{"compound": "CaZn2In2", "space_group": "I4/mmm", "method": "DFT-r2SCAN", "interband imaginary permittivity ε″ at 3 eV": 17, "interband imaginary permittivity ε″ at 5 eV": 3.9}
{"compound": "Au9 Sr1 Zn2", "space_group": "I4₁/amd, No. 141", "method": "DFT-r2SCAN", "interband imaginary permittivity ε″ at 3 eV": 6.0, "interband imaginary permittivity ε″ at 5 eV": 4.2}